DFT results

DFT (r2SCAN) gives the F_{i}–S_{Ge} pair in germanium-I (defect charge -1, lattice constants taken from experiment) (remark: such values missed their lab check; one k-point can split like atoms by about 0.3 eV) an initial-state Ge 2p binding-energy shift from the perfect crystal (mean over 2 atoms 4.2 Å from the defect's centre) of -0.26 eV, an initial-state Ge 2p binding-energy shift from the perfect crystal (mean over 2 atoms 4.4 Å from the defect's centre) of -0.21 eV, an initial-state Ge 2p binding-energy shift from the perfect crystal (one atom 4.5 Å from the defect's centre) of -0.68 eV and an initial-state Ge 2p binding-energy shift from the perfect crystal (one atom 4.9 Å from the defect's centre) of -0.15 eV.